## Co4Ni (space group Immm), (001) surface, 18.3 Å film
PBEsol results
work function: 4.5 eV

## SrZnGa (space group Imm2), neutral Ga vacancy, 24-atom cell
r²SCAN results
near-Fermi-level density of states (DOS, window half-width ≈ 0.4 eV): 0.459 states/eV per atom

## AlGa₂In₃As₆ (space group P1), sulfur incorporated on the arsenic sublattice (S_As) (site 1 of 3), site fraction 1/18
PBEsol results
remark: doubtful
substitution energy E_sub: -0.1 eV

## CuLaGe₂ (space group Cmcm), (001) face, d_slab = 8.4 Å
r²SCAN results
avg. NN distance r_NN: 2.607 Å
film thickness measured between the outermost atomic centers: 6.460 Å
min. internuclear distance: 2.403 Å